## Ca2ZnO3 (space group C2/m, No. 12)
vdW-DF-cx results
remark: doubtful
hole mass (harmonic mean over directions): 1.652 m_e